DFT results

Compound, Space group, Case, Method, DOS near E_F (about ±0.4 eV) [states/eV per atom]
Pt3In, C2/m, "Sn substituting for In, 1 in 8", r²SCAN, 0.599